## orthorhombic In5As3S3 (Pmm2)
DFT-r2SCAN results
density: 4.72 g/cm³
energy above competing phases: 43 meV/atom
cohesive energy: 3.20 eV/atom

## orthorhombic SnTi3O8 (Cmmm)
DFT-r2SCAN results
density: 4.99 g/cm³
energy above competing phases: 35 meV/atom
cohesive energy: 6.26 eV/atom

## tetragonal InMg2CuS4 (I-42m)
r2SCAN+rVV10 results
density: 3.40 g/cm³
energy above competing phases: 44 meV/atom
cohesive energy: 3.96 eV/atom

## triclinic V10Mg9O24 (P-1)
r2SCAN+U results
density: 4.07 g/cm³
energy above competing phases: 87 meV/atom

## TiIrGe (Pnma)
DFT-r2SCAN results
density: 11.37 g/cm³
energy above competing phases: -74 meV/atom
cohesive energy: 6.01 eV/atom
states at Fermi level: 0.77 per eV per atom

## tetragonal Sn8Be7CrSb16 (I-4)
DFT-r2SCAN results
density: 5.45 g/cm³
energy above competing phases: 46 meV/atom
cohesive energy: 3.03 eV/atom
states at Fermi level: 0.06 per eV per atom

## BiSc3Te2 (C2/m)
r2SCAN+rVV10 results
density: 6.45 g/cm³
energy above competing phases: 51 meV/atom
cohesive energy: 4.52 eV/atom
states at Fermi level: 0.60 per eV per atom

## orthorhombic BeNa2Se2 (Ibam)
r2SCAN+rVV10 results
density: 3.42 g/cm³
energy above competing phases: -23 meV/atom
cohesive energy: 3.47 eV/atom

## cubic Ru2MgSb (Fm-3m)
r2SCAN+rVV10 results
density: 9.55 g/cm³
energy above competing phases: 25 meV/atom
cohesive energy: 4.74 eV/atom
states at Fermi level: 0.35 per eV per atom

## monoclinic NbRuO4 (C2/m)
DFT-r2SCAN results
density: 6.40 g/cm³
energy above competing phases: 87 meV/atom
cohesive energy: 6.04 eV/atom
states at Fermi level: 0.19 per eV per atom

## 1T-platinum ditelluride
r2SCAN+rVV10 results
density: 9.97 g/cm³
cohesive energy: 4.14 eV/atom
states at Fermi level: 0.403 per eV per atom
experiment: density 9.8 g/cm³ (CdI2 type, single crystal, slightly Pt-deficient, trace S, hydrostatic weighing)

## rhombohedral Sc5N4 (R-3m)
DFT-PBEsol results
density: 4.10 g/cm³
energy above competing phases: 16 meV/atom
states at Fermi level: 0.22 per eV per atom

## tetragonal CuPd32Fe31 (I4/mmm)
DFT-r2SCAN results
density: 9.85 g/cm³
energy above competing phases: 11 meV/atom
cohesive energy: 4.49 eV/atom
states at Fermi level: 0.56 per eV per atom

## orthorhombic AuNb2Ta (Ama2)
DFT-r2SCAN results
density: 13.20 g/cm³
energy above competing phases: 29 meV/atom
cohesive energy: 6.17 eV/atom
states at Fermi level: 1.42 per eV per atom

## monoclinic IrAlO4 (P2_1/c)
DFT-r2SCAN results
density: 8.02 g/cm³
energy above competing phases: 12 meV/atom
cohesive energy: 5.55 eV/atom
states at Fermi level: 0.13 per eV per atom

## CuPt-type GaInP2
DFT-r2SCAN results
density: 4.46 g/cm³
energy above competing phases: 41 meV/atom
cohesive energy: 3.41 eV/atom

## orthorhombic magnesium orthovanadate (Cmce)
r2SCAN+rVV10 results
density: 3.55 g/cm³
energy above competing phases: -30 meV/atom
cohesive energy: 5.81 eV/atom
experiment: density 3.473 g/cm³ (orthorhombic, calculated crystallographic density)

## MgTi35 (P-6m2), no spin
DFT-r2SCAN results
density: 4.51 g/cm³
cohesive energy: 4.57 eV/atom
states at Fermi level: 0.82 per eV per atom

## rhombohedral BiSrBaSbO6 (R3)
DFT-r2SCAN results
density: 7.08 g/cm³
energy above competing phases: 21 meV/atom
cohesive energy: 4.79 eV/atom

## orthorhombic AlSr3Sb3 (Cmce)
r2SCAN+rVV10 results
density: 4.56 g/cm³
energy above competing phases: -25 meV/atom
cohesive energy: 3.64 eV/atom
experiment: density 4.68 g/cm³ (orthorhombic, directly measured density)

## trigonal Al2Rh3Nb (P-3m1)
DFT-r2SCAN results
density: 8.77 g/cm³
cohesive energy: 5.82 eV/atom

## orthorhombic Y3C2 (Fddd)
DFT-PBEsol results
density: 4.89 g/cm³
energy above competing phases: 47 meV/atom
states at Fermi level: 0.18 per eV per atom

## hexagonal InPd2Ce (P6_3/mmc)
DFT-r2SCAN results
density: 9.03 g/cm³
energy above competing phases: 3 meV/atom
cohesive energy: 4.45 eV/atom
states at Fermi level: 0.72 per eV per atom

## orthorhombic FeWB (Pnma)
DFT-r2SCAN results
density: 13.28 g/cm³
energy above competing phases: 11 meV/atom
cohesive energy: 6.58 eV/atom
states at Fermi level: 0.57 per eV per atom